Calculated properties

| crystal | functional | remark | result |
|---|---|---|---|
| BeNb–amorphous HfO₂ interface | r²SCAN | a learned potential made the glass | work function of the metal surface exposed by separating the interface 3.90 eV; work per unit area to separate the interface without relaxation 3.16 J m⁻² |
| V3Bi on amorphous HfO2 | r²SCAN | a learned potential made the glass | work function of the metal surface exposed by separating the interface 3.92 eV; work per unit area to separate the interface without relaxation 0.981 J m⁻² |
| Pt₃Hf–amorphous Al₂O₃ interface | r²SCAN | a learned potential made the glass | work function of the metal surface exposed by separating the interface 4.56 eV; work per unit area to separate the interface without relaxation 1.70 J m⁻² |
| Sr₃Ta–amorphous Al₂O₃ interface | r²SCAN | a learned potential made the glass | work function of the metal surface exposed by separating the interface 2.55 eV |
| GaRu–amorphous ZrO₂ interface | r²SCAN | a learned potential made the glass | work function of the metal surface exposed by separating the interface 4.31 eV; work per unit area to separate the interface without relaxation 1.14 J m⁻² |
| W₃Al–amorphous HfO₂ interface | r²SCAN | a learned potential made the glass | work function of the metal surface exposed by separating the interface 4.22 eV; work per unit area to separate the interface without relaxation 2.46 J m⁻² |
| MoZr–amorphous HfO₂ interface | r²SCAN | a learned potential made the glass | work function of the metal surface exposed by separating the interface 3.50 eV; work per unit area to separate the interface without relaxation 3.09 J m⁻² |
| Pt3Ir on amorphous ZrO2 | r²SCAN | a learned potential made the glass | work function of the metal surface exposed by separating the interface 5.33 eV; work per unit area to separate the interface without relaxation 1.57 J m⁻² |
| BiLa–amorphous Al₂O₃ interface | r²SCAN | a learned potential made the glass | work function of the metal surface exposed by separating the interface 2.67 eV; work per unit area to separate the interface without relaxation 1.83 J m⁻² |
| Sb₃Ti–amorphous HfSiO₄ interface | r²SCAN | a learned potential made the glass | work function of the metal surface exposed by separating the interface 4.36 eV; work per unit area to separate the interface without relaxation 0.238 J m⁻² |
| PtSr–amorphous ZrO₂ interface | r²SCAN | a learned potential made the glass | work function of the metal surface exposed by separating the interface 2.60 eV; work per unit area to separate the interface without relaxation 2.28 J m⁻² |
| IrY on amorphous HfSiO4 | r²SCAN | a learned potential made the glass | work function of the metal surface exposed by separating the interface 2.74 eV; work per unit area to separate the interface without relaxation 2.24 J m⁻² |